Task: estimate the r2SCAN meta-GGA result for MgSc2AlZr2N6 (C2/m) (spin-orbit: if heavy).
Answer: resistivity at 300 K of a square wire 8 nm wide in r2SCAN, with any correction for spin-orbit coupling 45.8 μΩ cm

Q: What does r²SCAN with the gap of HSE06, with independent particles give for ZnMoO4 (C2/m, No. 12)?
A: The highest principal refractive index at 450 nm is 2.34.

Task: estimate the PBEsol, with the gap widened to HSE06's result for In2GaAlTe4 (P3m1, No. 156) (carriers: holes).
Answer: electronic permittivity with the gap widened to HSE06's 7.5 and static permittivity with the gap widened to HSE06's 9.4

Q: What does HSE06 hybrid DFT give for Al6WO12 (P-1, No. 2)?
A: The formation energy is -2.9 eV per atom.

Task: estimate the r²SCANh result for Sr3Ta6Si4O26 (P-62m, No. 189).
Answer: static dielectric constant 44

Task: estimate the rev-vdW-DF2 result for Li3ScMo2Rh6 (Immm, No. 71).
Answer: volume 14 Å³ per atom

Q: What does r2SCAN meta-GGA give for TlNbO2Cl2 (Amm2)?
A: The electronic permittivity by r2SCAN is 4.55.

Task: estimate the r²SCANh result for Zn4ZrTi3N8 (P3m1).
Answer: electronic permittivity 8.90, lowest optical vibration at Γ -45 cm⁻¹ and highest vibration at Γ, with the longitudinal shift 756 cm⁻¹

Q: What does r2SCAN meta-GGA give for BaTa4O6 (P4/mmm, No. 123)?
A: The volume is 13 Å³ per atom.

Q: What does r2SCAN meta-GGA give for a (0001)-oriented surface of Sm4Ti3O12 (R-3, No. 148) (remark: 4f levels left out)?
A: The ionization energy is 6.1 eV.

Q: What does DD-r²SCANH give for CaAlON (P3m1, No. 156)?
A: The excess of the least direct gap over the band gap by DD-r2SCANH is 0.30 eV.

Q: What does r²SCAN+rVV10 give for AgMg2AlSe4 (I-42m)?
A: The magnetic moment is 0.0 μB per atom.

Task: estimate the r2SCAN meta-GGA result for Co3Ni (P63/mmc).
Answer: volume 11 Å³ per atom

Task: estimate the Boltzmann transport at a constant relaxation time (r²SCAN's bands fitted to HSE06's, with spin-orbit coupling) result for Sn3Ge (P2/c, No. 13) (temperature: 300, bands: hse06, doping: 20).
Answer: peak power factor with holes at 300 K for 10 fs 3.2 μW/(cm K²), peak power factor with holes at 300 K for 10 fs along the best axis 13.9 μW/(cm K²) and ratio of the best axis's peak power factor with holes at 300 K to the worst axis's at that doping 8.2

Q: What does r²SCAN+rVV10 give for K4AgTe3 (I4/mcm, No. 140)?
A: The volume is 32 Å³ per atom.

Task: estimate the perturbation theory (r²SCAN) result for Sr10Au5Bi2Sb3 (I4/mmm, No. 139) (temperature: 600, bands: hse06, carriers: electrons, doping: 19).
Answer: electronic permittivity, as AMSET was given it 19.9